DFT results

Compound	Symmetry	Case	Functional	Calculated band gap of the band structure used (negative for band overlap) [eV]
AlGeTe$_3$	No. 148	temperature: 300, doping: 19	r²SCAN's bands with HSE06's correction to the gap (without spin-orbit coupling)	1.70